Computed values

Compound; Symmetry; System; Method; Remark; Result
Si₃N₄-covered Si(111); -; "N atom (bonded to 2 H at 1.03 to 1.04 Å and 2 Si at 1.82 to 1.83 Å; bonded to the added H; 3.0 Å into the amorphous Si3N4 from the interface) at interstitial H (charge +1; 3.3 Å into the amorphous Si3N4 from the interface) in a stack"; r2SCAN ΔSCF on HSE06 geometries; "atoms' shifts narrowly missed their lab check; one small model of the interface"; core-level N 1s binding-energy shift (relative to the mean line inside the amorphous Si3N4 without the defect) 3.00 eV
hydroxylated anatase TiO₂(001) surface (4.7 terminal OH/nm²); -; N atom (bonded to H, N and C) of intact adsorbed benzotriazole, adsorbate coverage of 0.78 per nm²; r2SCAN ΔSCF on r2SCAN+rVV10 geometries; "not checked against measurements; the real surface's full reconstruction is left out"; "core-level N 1s binding-energy shift (relative to N bonded to H, C and N in gaseous benzotriazole) -0.15 eV; initial-state part of the N 1s shift (relative to N bonded to H, C and N in gaseous benzotriazole) 1.18 eV; final-state (screening) part of the N 1s shift (relative to N bonded to H, C and N in gaseous benzotriazole) -1.33 eV"
SiO₂-on-Si₃N₄ structure; -; "N atom (bonded to 3 Si at 1.69 to 1.80 Å; 2.8 Å from the defect's centre; 1.5 Å into the amorphous Si3N4 from the interface) at an N dangling bond (backed by two Si) with Se in place of the N (charge 0; 4.2 Å into the amorphous Si3N4 from the interface) in a stack"; r2SCAN ΔSCF on HSE06 geometries; "atoms' shifts narrowly missed their lab check; one small model of the interface"; core-level N 1s binding-energy shift (relative to the mean line inside the amorphous Si3N4 without the defect) -0.08 eV
bare, unpassivated (100) TiN; -; "N atom (in C9H24N3Zr; bonded to 2 C and Zr, and to Ti of the surface; one of 2 alike) of the adsorbed product of the step Zr(NEtMe)4 → Zr(NEtMe)3* + NEtMe*, adsorbate coverage of 0.86 per nm²"; RPBE ΔSCF on r2SCAN+rVV10 geometries; "not checked against measurements; the product may have lower forms; the hole is probably overscreened in this small cell"; core-level N 1s binding-energy shift (relative to N bonded to 2 C and Zr in gaseous Zr(NEtMe)4, after adding the adsorbate-free surface's work function) -0.95 eV
amorphous SiO2 with 4.1 OH per nm²; -; "N atom (in C10H31N5Ta; bonded to 2 C and Ta; one of 4 alike) of reacted Ta(NMe2)5 (turned into C10H31N5Ta (with H from the slab, on O)), coverage 0.69 per nm²"; r2SCAN ΔSCF on r2SCAN+rVV10 geometries; "not checked against measurements; one small patch, and a learned potential made the glass; the surface is metastable, as it has a lower form; other products may be lower"; "core-level N 1s binding-energy shift (relative to N bonded to 2 C and Ta in gaseous Ta(NMe2)5, a mean over 5 such atoms) -0.15 eV; initial-state part of the N 1s shift (relative to N bonded to 2 C and Ta in gaseous Ta(NMe2)5, a mean over 5 such atoms) 0.49 eV; final-state (screening) part of the N 1s shift (relative to N bonded to 2 C and Ta in gaseous Ta(NMe2)5, a mean over 5 such atoms) -0.64 eV"
hydroxylated (1̄11) face of monoclinic-phase HfO₂ bearing 2.3 terminal and 2.3 bridging OH groups per square nanometer; -; "N atom (in C4H13N2OZr; bonded to 2 C and Zr, and to Hf of the surface; one of 2 alike) of the adsorbed product of the step O-Zr(NMe2)3* + H2O → O-Zr(NMe2)2(OH)* + HNMe2 (earlier: Zr(NMe2)4 binds at O-H and loses NMe2 as HNMe2), adsorbate coverage of 0.76 per nm²"; r2SCAN ΔSCF on r2SCAN+rVV10 geometries; "not checked against measurements; the product may have lower forms"; "core-level N 1s binding-energy shift (relative to N bonded to 2 C and Zr in gaseous Zr(NMe2)4) 0.26 eV; initial-state part of the N 1s shift (relative to N bonded to 2 C and Zr in gaseous Zr(NMe2)4) 1.24 eV; final-state (screening) part of the N 1s shift (relative to N bonded to 2 C and Zr in gaseous Zr(NMe2)4) -0.98 eV"
Si₃N₄ on polar Al₀.₂₅Ga₀.₇₅N surfaces; -; "N atom (bonded to 1 N at 1.53 Å and 2 Si at 1.81 to 1.86 Å; 0.0 Å from the defect's centre; 3.4 Å into the amorphous Si3N4 from the interface at the N face (000-1) of Al0.25Ga0.75N) at an N dangling bond (backed by two Si) (charge +1; 3.4 Å into the amorphous Si3N4 from the interface at the N face (000-1) of Al0.25Ga0.75N) in a stack"; HSE06 ΔSCF; "atoms' shifts narrowly missed their lab check; one small model of the interface; the defect has rebonded away from its first site"; core-level N 1s binding-energy shift (relative to the same atom without the defect) 1.56 eV
distorted, bare (100) slab of cubic TaN; -; N atom (bonded to 3 H, and to Ta of the surface) of intact adsorbed NH3, adsorbate coverage of 0.65 per nm²; PBEsol ΔSCF on r2SCAN+rVV10 geometries; "not checked against measurements; the thin slab distorts; the surface is metastable, as it has a lower form; the slab is probably too thin, so it may be 0.4 eV off"; core-level N 1s binding-energy shift (relative to N bonded to 3 H in gaseous NH3, after adding the adsorbate-free surface's work function) -1.07 eV
hexagonal GaN; -; Cu replacing Ga, charge -2, atom: N with 3 Ga at 1.88 Å and 1 Cu at 2.08 Å, 2.1 Å from the defect; HSE06 ΔSCF on r2SCAN geometries; such values missed their lab check; core-level N 1s binding-energy shift (relative to the perfect crystal) -1.67 eV
amorphous Al2O3 with 7.2 OH per nm²; -; "N atom (in C16H41N4Ta; bonded to H, 2 C and Ta; donating an H bond to O) of reacted Ta(NtBu)(NEt2)3 (turned into C16H41N4Ta (with H2 from the slab, on O)), coverage 0.45 per nm²"; PBEsol ΔSCF on r2SCAN+rVV10 geometries; "not checked against measurements; one small patch, and a learned potential made the glass; the surface is metastable, as it has a lower form; other products may be lower"; core-level N 1s binding-energy shift (relative to N bonded to 2 C and Ta in gaseous Ta(NtBu)(NEt2)3) 1.29 eV
w-AlN; -; Hf replacing Al next to Hf replacing Al, charge -2, atom: N with 2 Al at 1.76 to 1.83 Å and 2 Hf at 2.10 Å, 2.1 Å from the defect; r2SCAN ΔSCF; such values missed their lab check; "core-level N 1s binding-energy shift (relative to the perfect crystal) -2.37 eV; initial-state part of the N 1s shift (relative to the perfect crystal) -1.98 eV; final-state (screening) part of the N 1s shift (relative to the perfect crystal) -0.39 eV"
zinc blende GaAs; F4̄3m; Se replacing As next to N replacing As, charge +1, atom: N with 4 Ga at 2.03 to 2.09 Å, part of the defect; PBEsol ΔSCF on r2SCAN geometries; "such values missed their lab check; one k-point can split like atoms by about 0.3 eV; less sure, as charge may have moved towards the hole"; core-level N 1s binding-energy shift (relative to N on As's site at charge 0) 0.27 eV